Calculated properties

Task: estimate the HSE06 result for AgAl2Pd (space group P4/mmm, tetragonal).
Answer: density of states within about 0.2 eV of the Fermi level 0.169 states/eV per atom and mean Fermi velocity 13.11 10⁵ m/s